Simulation summary

AlCl3 on the (0001) face of low-quartz SiO2 bearing 9.7 geminal silanol groups per nm², coverage 0.70 per nm², intact | r2SCAN+rVV10 | shortest Al(adsorbate)-O(surface) bond length 1.86 Å | minimum H-bond length, surface O-H···Cl (H···acceptor distance) 2.20 Å | largest Al-Cl bond length change upon adsorption 0.067 Å
AlEt3 adsorbed on TiN(111), with a full layer of O in the places of the next N, and H on one O in three, coverage 1.08 per nm², intact | r2SCAN+rVV10 (remark: an idealized termination) | shortest Al(adsorbate)-O(surface) bond length 1.91 Å | largest Al-C bond length change upon adsorption 0.051 Å
AlEt3 adsorbed on amorphous Al2O3 with 7.2 OH per nm², coverage 0.90 per nm², intact | r2SCAN+rVV10 (remark: one small patch, and a learned potential made the glass; the surface is metastable, as it has a lower form) | shortest Al(adsorbate)-O(surface) bond length 1.89 Å | largest Al-C bond length change upon adsorption 0.059 Å
AlMe3 adsorbed on amorphous Ta2O5 with 4.7 OH per nm², coverage 0.79 per nm², intact | r2SCAN+rVV10 (remark: one small patch, and a learned potential made the glass; the surface is metastable, as it has a lower form) | shortest Al(adsorbate)-O(surface) bond length 1.89 Å | largest Al-C bond length change upon adsorption 0.042 Å
AlMe3 adsorbed on hydroxylated monoclinic HfO2(-111), with 2.3 terminal OH, 2.3 bridging OH and 2.3 H2O per nm², coverage 0.76 per nm², intact | r2SCAN+rVV10 (remark: a bond of the surface opens) | shortest Al(adsorbate)-O(surface) bond length 1.89 Å | largest Al-C bond length change upon adsorption 0.057 Å
Al(NMe2)3 adsorbed on Si(100)-(2×1), with one OH and one H on each dimer, and every OH on the same side of the row, coverage 0.85 per nm², intact | r2SCAN+rVV10 (remark: at best metastable, as a reacted form is lower in r2SCAN+rVV10) | shortest Al(adsorbate)-O(surface) bond length 1.93 Å | minimum H-bond length, surface O-H···N (H···acceptor distance) 1.56 Å | largest Al-N bond length change upon adsorption 0.086 Å | largest C-N bond length change upon adsorption 0.022 Å
AlMe3 adsorbed on amorphous InGaZnO4 with 6.9 OH per nm², coverage 0.86 per nm², intact | r2SCAN+rVV10 (remark: one small patch, and a learned potential made the glass; the surface is metastable, as it has a lower form; at best metastable, as a reacted form is lower in r2SCAN+rVV10) | shortest Al(adsorbate)-O(surface) bond length 1.89 Å | largest Al-C bond length change upon adsorption 0.046 Å
AlMe3 adsorbed on β-Si3N4(0001) with 6.0 OH and 6.0 NH per nm², coverage 0.67 per nm², intact | r2SCAN+rVV10 (remark: the surface is metastable, as it has a lower form) | shortest Al(adsorbate)-O(surface) bond length 1.97 Å | largest Al-C bond length change upon adsorption 0.031 Å
AlEt3 adsorbed on Mo(110), with half a layer of O in threefold hollows (2×1), coverage 0.89 per nm², intact | vdW-DF2 (remark: at best metastable, as a reacted form is lower in r2SCAN+rVV10) | shortest Al(adsorbate)-O(surface) bond length 1.98 Å